Simulation summary

formula; space group; method; result
intermetallic Sr2Ir3Rh; R-3m; PET-MAD-S 1.6 (machine-learned potential); "G_VRH 47.40 GPa; Young's modulus (Voigt–Reuss–Hill average) 127.8 GPa; second-order elastic constant C11 205.3 GPa; second-order elastic constant C12 130.9 GPa; second-order elastic constant C13 92.62 GPa; second-order elastic constant C33 223.6 GPa"
ScBiSb2Se6; Cm; rVV10; "G_VRH 20.29 GPa; Young's modulus (Voigt–Reuss–Hill average) 51.21 GPa; VRH Poisson's ratio 0.262"
intermetallic TaMo3Rh2Co2; Fmm2; PET-OMat-S (machine-learned potential); "G_VRH 89.91 GPa; Young's modulus (Voigt–Reuss–Hill average) 239.7 GPa; maximum zone-centre vibrational frequency of the computational cell 251.3 cm^-1; mixing enthalpy with respect to Pmmm Mo2RhCo and Pmmm Ta2RhCo -5.658 meV per atom; VRH Poisson's ratio 0.333; longitudinal wave velocity of the polycrystalline aggregate 5.558 km/s"
intermetallic TiPt2Cu; I4/mmm; EAM (force field); "G_VRH 58.80 GPa; Young's modulus (Voigt–Reuss–Hill average) 161.2 GPa; second-order elastic constant C11 244.9 GPa; second-order elastic constant C12 184.4 GPa; second-order elastic constant C13 186.4 GPa; second-order elastic constant C33 264.6 GPa"